Computed values

tetragonal YSnAs₂ [P4/mmm] by HSE06 (remark: doubtful: it includes the strain energy of another functional's geometry) → energy of mixing ΔE$_{mix}$ (reference states: SnAs and YAs, both in space group Fm-3m) 98.89 meV per atom